Calculated properties

rev-vdW-DF2 run on reaction MoO2(acac)2* → MoO(acac)2* + O* on Mo(321) precovered with 1.2 acac per nm², 1.67 nm² cell, acac: acetylacetonate (remark: the saddle has no imaginary mode on a rigid slab) finished: Mo-O distance in the transition state (breaking bond) = 2.72 Å, net Bader charge on the adsorbate in the transition state = -2.61 e, zero-point correction to the forward barrier = 0.02 eV